DFT results

- PbI₂ (space group P3m1): HSE06 theoretical layer band gap 3.30 eV
- PtS₂ (space group Pbca): HSE06 theoretical layer band gap 3.03 eV
- PbCN₂ (space group Pnma): r²SCAN+rVV10 theoretical layer band gap 2.50 eV, theoretical layer least direct gap 2.67 eV, theoretical layer band gap with spin-orbit coupling 2.23 eV
- PdTe₂ (space group P3̄m1): r²SCAN+rVV10 theoretical layer band gap 0.24 eV, theoretical layer least direct gap 0.80 eV, theoretical layer band gap with spin-orbit coupling 0.00 eV
- P (space group Cmce): r²SCAN+rVV10 theoretical layer band gap 1.02 eV
- LiBiBr4 (space group C2/m): HSE06 theoretical layer band gap 3.31 eV
- TeSe₂ (space group R3̄m): r²SCAN+rVV10 theoretical layer band gap 0.67 eV, theoretical layer least direct gap 1.22 eV, theoretical layer band gap with spin-orbit coupling 0.54 eV
- TlPH₂Se₂ (space group C2/m): HSE06 theoretical layer band gap 2.60 eV
- TiSnS₄ (space group C2/m): HSE06 theoretical layer band gap 0.88 eV
- MoS₂ (space group P6₃/mmc): HSE06 theoretical layer band gap 2.14 eV
- TbHoO₂Br₂ (space group P4mm): HSE06 (remark: 4f levels left out) theoretical layer band gap 5.96 eV
- Li₂C₂N₈·2H₂O (space group P1̄): HSE06 theoretical layer band gap 5.50 eV
- AuSbTe (space group P2₁/c): HSE06 theoretical layer band gap 1.06 eV
- C₁₂H₄₀As₂Mn₃N₈S₈ (space group P1̄): r²SCAN+rVV10 theoretical layer band gap 1.19 eV, theoretical layer least direct gap 1.20 eV
- Mg₃MnI₈ (space group R3̄m): HSE06 theoretical layer band gap 3.99 eV
- ThTe₃ (space group P2₁/m): r²SCAN+rVV10 theoretical layer band gap 1.02 eV, theoretical layer least direct gap 1.16 eV, theoretical layer band gap with spin-orbit coupling 0.85 eV
- NiTeO₄ (space group P2/m): HSE06 theoretical layer band gap 3.13 eV
- GaSnIBr4 (space group C2/m): HSE06 theoretical layer band gap 3.39 eV
- PtSe₂Cl₂ (space group C2/m): HSE06 theoretical layer band gap 1.56 eV
- SnTeSe (space group C2/m): HSE06 theoretical layer band gap 0.38 eV
- Mn(H₂PO₄)₂·2H₂O (space group P2₁/c): HSE06 theoretical layer band gap 4.97 eV
- GdAt₂Br (space group C2/m): HSE06 theoretical layer band gap 3.61 eV
- PbO (space group Pnma): HSE06 theoretical layer band gap 3.46 eV
- LaHBr₂ (space group P6₃/mmc): HSE06 theoretical layer band gap 5.16 eV
- LaSe2I2 (space group P-1): HSE06 theoretical layer band gap 2.17 eV
- NaCl·H2O (space group Pmma): r²SCAN+rVV10 theoretical layer band gap 4.22 eV, theoretical layer least direct gap 4.25 eV
- Nb₃SeI₃Br₄ (space group P3m1): HSE06 theoretical layer band gap 1.61 eV
- HfTeSe (space group C2/m): HSE06 theoretical layer band gap 0.49 eV
- HgCdTe2 (space group Pbcn): r²SCAN+rVV10 theoretical layer band gap 1.74 eV, theoretical layer least direct gap 1.95 eV, theoretical layer band gap with spin-orbit coupling 1.67 eV
- WO2Cl2 (space group Pmc21): HSE06 theoretical layer band gap 3.27 eV
- Mg₂Ga₂Te₅ (space group P3̄m1): HSE06 theoretical layer band gap 0.95 eV
- MnPdO₄ (space group C2/m): HSE06 theoretical layer band gap 3.31 eV